Computed values

compound, symmetry, theory, magnetic moment per atom [Bohr magnetons per atom]
CuHgZnInTe4, "I-4, No. 82", r2SCAN meta-GGA, 0.00
Gd3ScO, "Pm-3m, No. 221", r2SCAN meta-GGA, 0.00